Computed values

When CaSc2In3 (P4/mmm, no. 123) is calculated with PBEsol (remark: without LO-TO splitting), the highest zone-center phonon frequency is 194 cm-1.
When L12 TiPd3 (biaxially strained by +2% in the (001) plane) is calculated with r²SCAN (remark: without LO-TO splitting), the highest zone-center phonon frequency is 212 cm-1.